1. rearranged form of amorphous Al2O3 with F, recoil ejection of AlF from the surface, kick along the outward normal to the group AlF as a whole with ligands that it shared with its neighbours, which has 3 Al-O and 1 F-Al bonds to the surface and whose Al lies 2.74 Å below the highest atom, 1.11 nm² cell at 0 K, one trajectory after a recoil of 20.1 eV, the departing fragment being the kicked atoms with any ligands that hung on them, less any that have broken away: r2SCAN molecular dynamics (remark: a learned potential made the glass) kinetic energy associated with the fragment's normal velocity at 57.46 fs 3.43 eV, kinetic energy associated with the fragment's normal velocity at 72.03 fs 1.49 eV, kinetic energy associated with the fragment's normal velocity at 97.56 fs 1.39 eV, kinetic energy associated with the fragment's normal velocity at 132.38 fs 0.28 eV
2. non-crystalline InGaZnO$_4$ with OH, rearranged, then with 6.9 bromine per nm² replacing OH, recoil ejection of ZnBr from the surface, kick along the outward normal to the group ZnBr as a whole with ligands that it shared with its neighbours, which has 2 Zn-O, 1 Zn-Br, 1 Br-In and 1 Br-Zn bonds to the surface and whose Zn lies 1.66 Å below the highest atom, 1.16 nm² cell at 0 K, one trajectory after a recoil of 4.775 eV, the departing fragment being the kicked atoms with any ligands that hung on them, less any that have broken away: r2SCAN molecular dynamics (remark: may be off, as the trajectory didn't conserve energy well; a learned potential made the glass) kinetic energy associated with the fragment's normal velocity at 584.03 fs 0.47 eV, kinetic energy associated with the fragment's normal velocity at 638.02 fs 0.65 eV
3. a-HfO$_2$ with OH at 6.7 per nm², then chlorine-substituted (Cl for OH, 1.7 per nm²), recoil ejection of HfCl from the surface, 13.71 eV recoil along the outward surface normal applied to HfCl as a unit, bridging ligands included, 6 Hf-O and 1 Cl-Hf surface bonds, Hf 3.57 Å beneath the topmost atom, 1.19 nm² supercell, T = 0 K, single MD trajectory, fragment taken as the kicked atoms with any ligands carried along, less any that detached: r2SCAN molecular dynamics (remark: may be off, as the trajectory didn't conserve energy well; a learned potential made the glass) kinetic energy associated with the fragment's normal velocity at 14.8 fs 11.41 eV, kinetic energy associated with the fragment's normal velocity at 32.8 fs 7.50 eV, kinetic energy associated with the fragment's normal velocity at 53.8 fs 4.71 eV, kinetic energy associated with the fragment's normal velocity at 80.8 fs 3.26 eV, kinetic energy associated with the fragment's normal velocity at 112.3 fs 2.53 eV, kinetic energy associated with the fragment's normal velocity at 148.3 fs 1.66 eV